Simulation summary

| Compound | Symmetry | Functional | Remark | Enthalpy of mixing ΔH_mix from the Immm end members AuAg2 and CuAg2 [meV per atom] |
|---|---|---|---|---|
| Ag8AuCu3 | C2/m, No. 12 | EAM (force field) | doubtful: the cell and its end members may not have kept one structure | -0.794 |